Computed values

1. V5Ru4Rh in P4/mmm: DFT-r2SCAN average net Bader charge per V atom 1.12 e, average net Bader charge per Ru atom -1.12 e, average net Bader charge per Rh atom -1.14 e
2. ScHfRh2 in Fm-3m: DFT-r2SCAN reflectivity (450 nm) 31 %, reflectivity (550 nm) 35 %, reflectivity (633 nm) 46 %, reflectivity (650 nm) 48 %
3. YMnNi2 in R-3m: DFT-r2SCAN imaginary part of the dielectric constant due to interband transitions at 3 eV 12, imaginary part of the dielectric constant due to interband transitions at 5 eV 6.1
4. MoCr2Ga in P42/mmc: DFT-r2SCAN imaginary part of the dielectric constant due to interband transitions at 3 eV 23, imaginary part of the dielectric constant due to interband transitions at 5 eV 11
5. ordered Na2.5Li0.5NiCO7P in Pm: r2SCAN+U lithium electric field gradient (V_zz) 0.153 ×10²¹ V/m², η of the EFG at Li 0.85, size of the Li NMR quadrupolar coupling C_Q 0.148 MHz, highest Li NQR frequency 0.082 MHz
6. BiRh2Te2 in P63/mmc: r2SCAN+rVV10 Te 5s orbital occupancy per atom 1.8, occupied Te 5s band centre relative to E_F -11.68 eV, Te 5p orbital occupancy per atom 4.0, occupied Te 5p band centre relative to E_F -3.47 eV
7. Na2AuInI6 in R3: r2SCAN+rVV10 first-neighbor distance r(Au–I) 2.69 Å, first-neighbor distance r(In–I) 2.86 Å, first-neighbor distance r(Na–I) 3.08 Å
8. Li8Rh4O11 in P1: DFT-r2SCAN saturation magnetisation μ_0M_s 0.22 T, P(E_F) -100 %
9. Nd2Co2Al in Immm: DFT-r2SCAN mean atoms-in-molecules (AIM) basin volume for Nd 21.5 Å³, mean atoms-in-molecules (AIM) basin volume for Co 21.1 Å³, mean atoms-in-molecules (AIM) basin volume for Al 17.4 Å³
10. C4H12Cl2FeO4 in P21/c: r2SCAN+rVV10 average spin moment per Fe atom including induced moments 4 Bohr magnetons
11. NiSc2GeO6 in R3: DFT-HSE06 largest magnitude of the magnetisation integrated over one Ni-centred atomic sphere 1.71 Bohr magnetons
12. ordered Cs0.5Rb0.5ClF4 in I-4: DFT-r2SCAN calculated E_g 3.81 eV
13. BaCaP4O12 in P21/c: DFT-r2SCAN barium electric field gradient (V_zz) 9.28 ×10²¹ V/m², η of the EFG at Ba 0.70, size of the Ba NMR quadrupolar coupling C_Q 53.0 MHz, highest Ba NQR frequency 28.5 MHz, calcium electric field gradient (V_zz) -2.30 ×10²¹ V/m², η of the EFG at Ca 0.79
14. BaNiF6 in R-3m: r2SCAN+U shifted to the HSE06 gap E_onset (direct absorption, α = 1/μm) 4.58 eV, calculated absorption onset relative to the band gap 0.26 eV, E_onset (direct absorption, α = 10/μm) 4.68 eV, 589 nm absorption coefficient due to k-conserving transitions 0.00 per μm, limiting efficiency of a 0.5-micrometre-thick solar cell based on the direct absorption spectrum 0.0 %
15. Y6NSe3S2 in C2/m: DFT-r2SCAN unscreened Drude plasma energy 3.25 eV, minimum principal-axis bare plasma energy ħω_p,min 2.34 eV, lowest-energy plasmon 16.82 eV, −Re(ε)/Im(ε) at a wavelength of 633 nm 0.56, solar absorptance α_s (opaque) 47 %, fraction of daylight transmitted by a 10-nm-thick film 58 %
16. ScSn in Pnma: DFT-r2SCAN DOS at the Fermi level 0.50 per eV per atom